CaMg₁₅Si₈ (F-43m, #216) by r²SCAN => formation energy -0.21 eV per atom
γ′-tetranickel nitride (111) surface by r²SCAN => work function 5.20 eV
Ag₂ScSbO₅ (C2, #5) by r2SCAN+rVV10 => formation energy -1.71 eV per atom
rutile germania by AFQMC on the volume (against r2SCAN) => correction by AFQMC to the volume -0.1 %
Fe₂₁Al₉O₄₀ (C2, #5) by r2SCAN+U => largest atomic moment 3.97 μB, magnetisation 0.34 T, lead of parallel spins over the best other order -91 meV per magnetic atom
ordered W₀.₅Mo₀.₅N₂ (P2₁, #4) by r²SCAN => volume 9.4 Å³ per atom
Sm₁₆AsS₁₅ (010) surface (Pmmm, #47) by r²SCAN => surface energy 0.70 J/m²
Mn3O2Se (C2/c), (110) surface by r²SCAN => surface energy 0.35 J/m²